First-principles data

rev-vdW-DF2 predicts that an ordered monolayer of the carboxylic acid C13H10O2 (R-COOH → RCOO* + ½ H2, R = biphenyl-4-yl) on clean W(110) single-crystal surface (3.54 molecules per nm², 1 per cell) (remark: this kind of calculation missed its lab check; a carboxylate has bent over, and binds through its carbon too) has a monolayer thickness (from the uncoated surface's top atom to the molecules', not counting H) of 8.8 Å.
rev-vdW-DF2 gives an ordered monolayer of the phosphonic acid C12H27O3P (R-PO(OH)2 → RPO3H* + ½ H2, R = dodecyl) on clean Co(0001) single-crystal surface (4.76 molecules per nm², 1 per cell) (remark: this kind of calculation missed its lab check) a monolayer thickness (from the uncoated surface's top atom to the molecules', not counting H) of 15.3 Å.
rev-vdW-DF2 predicts that an ordered monolayer of the alkyne C20H38 (Si-H* + R-C≡CH → Si-CH=CHR*, R = octadecyl) on H-terminated Si(111) (one H per surface Si atom) (5.21 molecules per nm², 2 per cell) (remark: this kind of calculation missed its lab check) has a monolayer thickness (from the uncoated surface's top atom to the molecules', not counting H) of 20.5 Å.
rev-vdW-DF2 gives an ordered monolayer of the thiol C18H38S (R-SH → RS* + H*, R = octadecyl, H* on a surface anion) on bare wurtzite ZnO(10-10) (3.98 molecules per nm², 2 per cell) (remark: this kind of calculation missed its lab check) a monolayer thickness (from the uncoated surface's top atom to the molecules', not counting H) of 18.0 Å.
rev-vdW-DF2 gives an ordered monolayer of the amine C18H39N (R-NH2 → RNH2*, R = octadecyl) on clean Cu(111) single-crystal surface (5.21 molecules per nm², 2 per cell) (remark: this kind of calculation missed its lab check) a monolayer thickness (from the uncoated surface's top atom to the molecules', not counting H) of 23.1 Å.
rev-vdW-DF2 predicts that an ordered monolayer of the carboxylic acid C9H18O2 (R-COOH → RCOO* + ½ H2, R = octyl) on bare Ru(0001) (3.97 molecules per nm², 1 per cell) (remark: this kind of calculation missed its lab check) has a monolayer thickness (from the uncoated surface's top atom to the molecules', not counting H) of 9.7 Å.
rev-vdW-DF2 predicts that an ordered monolayer of the alkyne C14H26 (R-C≡CH → RCC* + ½ H2, R = dodecyl) on clean TiN(100) (4.48 molecules per nm², 2 per cell) (remark: this kind of calculation missed its lab check) has a monolayer thickness (from the uncoated surface's top atom to the molecules', not counting H) of 15.4 Å.
rev-vdW-DF2 predicts that an ordered monolayer of the aminosilane C6H17NSi (O-H* + R-SiMe2(NMe2) → O-SiMe2R* + HNMe2, R = ethyl) on (0001) plane of low quartz (α-SiO$_{2}$) with a silanol number of 9.7 OH/nm² (all geminal) (2.44 molecules per nm², 2 per cell) (remark: this kind of calculation missed its lab check) has a monolayer thickness (from the uncoated surface's top atom to the molecules', not counting H) of 3.7 Å.
rev-vdW-DF2 gives an ordered monolayer of the carboxylic acid C7H6O2 (R-COOH → RCOO* + H*, R = phenyl, H* on a surface anion) on clean (001) surface of monoclinic HfO$_{2}$ (3.79 molecules per nm², 2 per cell) (remark: this kind of calculation missed its lab check; includes a rearrangement of the surface) a monolayer thickness (from the uncoated surface's top atom to the molecules', not counting H) of 4.9 Å.
rev-vdW-DF2 predicts that an ordered monolayer of the thiol C18H38S (R-SH → RS* + ½ H2, R = octadecyl) on clean Rh(111) single-crystal surface (4.02 molecules per nm², 1 per cell) (remark: this kind of calculation missed its lab check) has a monolayer thickness (from the uncoated surface's top atom to the molecules', not counting H) of 17.8 Å.
rev-vdW-DF2 predicts that an ordered monolayer of the thiol C11H22S (R-SH → RS* + H*, R = undec-10-enyl, H* on a surface anion) on clean TiO$_{2}$ anatase (101) (3.45 molecules per nm², 2 per cell) (remark: this kind of calculation missed its lab check; protons moved, so the layer isn't quite the equation's product) has a monolayer thickness (from the uncoated surface's top atom to the molecules', not counting H) of 10.2 Å.
rev-vdW-DF2 predicts that an ordered monolayer of the carboxylic acid C13H26O2 (R-COOH → RCOO* + ½ H2, R = dodecyl) on clean Mo(110) single-crystal surface (3.58 molecules per nm², 1 per cell) (remark: this kind of calculation missed its lab check; a carboxylate has bent over, and binds through its carbon too) has a monolayer thickness (from the uncoated surface's top atom to the molecules', not counting H) of 11.7 Å.
rev-vdW-DF2 predicts that an ordered monolayer of the amine C4H11N (R-NH2 → RNH2*, R = butyl) on clean (001) surface of monoclinic WO$_{3}$ (1.84 molecules per nm², 1 per cell) (remark: this kind of calculation missed its lab check) has a monolayer thickness (from the uncoated surface's top atom to the molecules', not counting H) of 2.3 Å.
rev-vdW-DF2 predicts that an ordered monolayer of the carboxylic acid C5H10O2 (R-COOH → RCOO* + H*, R = butyl, H* on a surface anion) on clean Cu$_{2}$O(111) (3.23 molecules per nm², 1 per cell) (remark: this kind of calculation missed its lab check; a non-stoichiometric surface may be more stable; includes a rearrangement of the surface) has a monolayer thickness (from the uncoated surface's top atom to the molecules', not counting H) of 4.9 Å.
rev-vdW-DF2 predicts that an ordered monolayer of the silanetriol C18H40O3Si (O-H* + R-Si(OH)3 → O-Si(OH)2R* + H2O, R = octadecyl) on (0001) surface of β-Si$_{3}$N$_{4}$ with OH and NH coverages of 6.0 and 6.0 nm⁻² (4 molecules per nm², 2 per cell) (remark: this kind of calculation missed its lab check; the silanes aren't cross-linked) has a monolayer thickness (from the uncoated surface's top atom to the molecules', not counting H) of 18.7 Å.
rev-vdW-DF2 predicts that an ordered monolayer of the thiol C11H25NS (R-SH → RS* + H*, R = 11-aminoundecyl, H* on a surface anion) on bare (0001) surface of α-Al$_{2}$O$_{3}$ (3.41 molecules per nm², 2 per cell) (remark: this kind of calculation missed its lab check) has a monolayer thickness (from the uncoated surface's top atom to the molecules', not counting H) of 11.6 Å.